{"compound": "Si(111), H-capped at every top Si atom, with Cl in place of 5.2 H per nm²", "system": "cell area 1.15 nm²", "method": "HSE06//r²SCAN+rVV10", "remark": "r2SCAN+rVV10 missed its lab check on level shifts", "highest occupied state of the slab relative to the vacuum level [eV]": -6.09, "conduction band minimum of the slab relative to vacuum [eV]": -4.41}
{"compound": "hydroxylated (101) face of α-cristobalite (SiO2) bearing 4.9 Q³ silanols per nm²", "system": "etch step (*O)Si(OH)3 + H2O(g) → *OH + Si(OH)4(g) (H2O breaking the last Si-O back bond, with a neighbouring group of the surface as the proton's relay; once the site has reacted with 2 H2O), in-plane cell area of 1.63 nm²", "method": "r²SCAN+rVV10", "E_HOMO − E_vac of the slab (after the step, any gaseous product desorbed) [eV]": -7.79, "E_LUMO − E_vac of the slab (after the step, any gaseous product desorbed) [eV]": -1.32, "post-reaction outward dipole of the simulation cell minus that of the pre-reaction surface (any gas-phase product excluded) [e Å]": 0.38}
{"compound": "β-Si3N4(0001) with 6.0 OH and 6.0 NH per nm²", "system": "etch step (*N)2SiF2 + HF(g) → (*N)SiF3 + *NH (HF breaking the Si-N back bond; once the site has reacted with 1 HF; the site also has a dative bond to *NH2), 1.50 nm² cell", "method": "r²SCAN+rVV10", "remark": "one edge is a state of the slab's back; the surface is metastable, as it has a lower form", "slab HOMO energy vs. vacuum before the reaction step [eV]": -6.40, "lowest unoccupied orbital energy of the initial slab on the absolute vacuum scale [eV]": -1.77}